compound & case & theory & remark & effective frequency of the polar phonons [cm⁻¹] \\
\hline
tetragonal P42/nmc ZrO$_{2}$ with Eu substituting 12.5% of the cation sites and charge-compensating vacancies on 3.12% of the O sites & stress-free, one quasi-random Zr28Eu4O62 cell & r2SCAN+rVV10 & the cell is held, and may deform if free & 232 \\
tetragonal (P42/nmc) HfO2 with S on 1.56% of the anion sites & stress-free, Hf32O63S cell & r2SCAN+rVV10 & the tetragonal cell is distorted, and is tetragonal only on average; the cell is held, and may deform if free & 170 \\